DFT results

We ran rVV10 on a sheet of AlAsSiS (P3m1) (2 layers) (remark: doubtful) and found that its ionization potential is 5.78 eV.
We ran rMS-RPBEl on the (010) monoclinic Rb2SrSn2Se4 surface (C2/m) (8.4 Å thick) and found that its CBM depth below vacuum is 2.43 eV.
We ran r²SCAN on the (10-11) hexagonal HfNi6Si6 surface (P6/mmm) (7.4 Å thick) and found that its density of states within about 0.2 eV of the Fermi energy is 0.617 states/eV per atom.
When a neutral vacant Al site in rhombohedral BaCaCuAl (R3m) (28-site supercell) is calculated with TM, the density of states within about 0.4 eV of the Fermi energy is 0.930 states/eV per atom.
When the (100) surface of KHBr2 (I4/mcm) (10.9 Å film) is calculated with DFT-LDA, the CBM depth below vacuum is 2.65 eV.
We ran r2SCAN+SOC on a neutral vacant Nb site (site 1 of 5) in tetragonal TaNb14Sn (P4/mmm) (32-atom simulation cell, with respect to the elemental phases) (remark: doubtful: it includes the strain energy of another functional's geometry) and found that its energy of formation is 2.70 eV.
When the (11-20) trigonal Y2CF2 surface (P-3m1) (7.3 Å thick) is calculated with r2SCAN+D3(BJ), the CBM depth below vacuum is 1.60 eV.
We ran SCAN+rVV10 on the (010) monoclinic Bi3InS6 surface (P2_1/m) (8.0 Å thick) and found that its ionization potential is 5.75 eV.
When a neutral vacant Ge site in tetragonal MnGaGe (I4/mmm) (30-site supercell) is calculated with r2SCAN+rVV10, the density of states within about 0.4 eV of the Fermi energy is 0.486 states/eV per atom, the spin polarization P close to the Fermi level is -23.77 %, the net spin magnetization integrated over the cell is 31.43 μB and the maximum local spin moment is 3.398 μB.
When a neutral Au-on-Ga antisite defect in tetragonal Ba5Au2Ga (I4/mcm) (32-atom simulation cell, with respect to the elemental phases) is calculated with r²SCAN, the energy of formation is -0.70 eV.
We ran r2SCAN+SOC on a neutral Si-on-Pd antisite (11-fold site) in BaPd6Si4 (P-6m2) (33-atom cell, from the pure elements) (remark: doubtful: it includes the strain energy of another functional's geometry) and found that its energy of formation is 2.30 eV.
When an As-on-Ge substitution in hexagonal Mg3PtGa3Ge2 (P-62m) (As doping level: 25%) is calculated with DFT-LDA, the density of states within about 0.4 eV of the Fermi energy is 0.223 states/eV per atom.
When the (101) surface of Mg4NbPd5 (P4/mmm) (8.7 Å film) is calculated with GGA-PBEsol, the work function φ is 3.88 eV.
When the (010) monoclinic LiSnBr3 surface (P2_1/m) (8.6 Å thick) is calculated with MS-PBEl (remark: doubtful: it includes the strain energy of another functional's geometry), the surface energy σ is 0.04 J/m2.
When the (010) orthorhombic CaNi2P4 surface (Fddd) (6.9 Å thick) is calculated with HSE, the work function φ is 3.90 eV.
When orthorhombic Au6Mg5Cu3 (Amm2) is calculated with GGA-PBEsol, the formation enthalpy is -0.29 eV/atom.